| compound | symmetry | case | theory | electronic DOS in a window of about ±0.4 eV centered on the Fermi energy [states/eV per atom] |
|---|---|---|---|---|
| Zr2InSn | P4/mmm | neutral Sn-on-In antisite, 32-atom cell | MS-B86bl | 0.533 |
| Fe2MoNbTi2 | #12 | - | BLYP | 1.094 |
| NbPd2 | Immm | In substituting for Nb, 1 in 9 | OFR2 | 0.668 |
| δ-Pd2Al3 | P-3m1 | Sn substituting for Pd, 1 in 18 | LDA | 0.220 |